formula & system & theory & remark & E$_{vac}$ − E$_{CBM}$(bulk) at the positive polar face [eV] & bulk-based EA of the negatively polarized surface [eV] \\
\hline
substrate-free ZrO$_{2}$ film with a thickness of 5 cation layers, cut parallel to the (101) plane of the polar Pca21 crystal & polar axis c, bare & r2SCAN+rVV10 & not checked against measurements; it may have no barrier to the lower form; only metastable; the k-mesh can miss a band edge & 1.40 & 2.80 \\